{"formula": "Y2ThSiON4", "sg": "Fmm2", "xc": "DFT-r2SCAN", "volume [A^3/atom]": 13}